{"formula": "trigonal Sn3HfS3Se5", "sg": "P3m1, No. 156", "case": "ε_biax = -2% in the (0001) plane", "xc": "rev-vdW-DF2", "V/N [Å^3/atom]": 24.2}
{"formula": "trigonal InAl5P2As4", "sg": "P3m1, No. 156", "case": "ε_biax = -1.5% in the (0001) plane", "xc": "HSE06", "theoretical electronic band gap [eV]": 1.20}
{"formula": "rhombohedral Pd2NiIn4", "sg": "R-3m, No. 166", "xc": "SevenNet-l3i5 (machine-learned potential)", "V/N [Å^3/atom]": 20.8}
{"formula": "orthorhombic CrRu2MgZn", "sg": "Pmmn, No. 59", "case": "ε_biax = +1.5% in the (100) plane", "xc": "PBEsol", "mean density of states in a window of roughly ±0.4 eV centred on E_F [states/eV per atom]": 0.798, "strain energy [meV atom⁻¹]": 4.335, "mean in-plane stress σ_∥ (positive = tensile) [GPa]": 3.052}
{"formula": "tetragonal Sr2Ca2AsBiO", "sg": "I4mm, No. 107", "case": "ε_biax = -3% in the (110) plane", "xc": "PET-OMat-S+D3(BJ) (machine-learned potential)", "V/N [Å^3/atom]": 24.9}
{"formula": "L21 TiFe2Sn", "xc": "HSE06", "theoretical direct band gap [eV]": 1.637}
{"formula": "cubic Ba2MnNbO6", "sg": "Fm-3m, No. 225", "case": "collinear AFM, moments changing sign from one (001) plane to the next", "xc": "AM05+SOC", "remark": "doubtful: it includes the strain energy of another functional's geometry", "energy referenced to the solution from a ferromagnetic initial guess [meV per Mn atom]": -6.36}
{"formula": "trigonal PbHg2SSe2", "sg": "P3m1, No. 156", "xc": "PET-OMat-S (machine-learned potential)", "lowest zone-center optical phonon frequency (negative if imaginary) [cm-1]": -79.42}